Mg diffusion along the Σ5(310)[001] STGB in fcc Cu by r2SCAN (remark: this method missed its lab check) → solute segregation energy from the preferred site in bulk copper (negative for binding) -0.93 eV